Calculated properties

At the r²SCAN level, the interstitial-substitutional O-S pair (S on the Mo site) in Mo [#229] (supercell: 108 sites, separation: 2.79 Å, shared host neighbors: none, Mo neighbors of O: 5) (remark: not checked against measurements; the interaction reaches far, so further shells and periodic images may matter) shows a binding energy (positive for attraction) of 1.266 eV.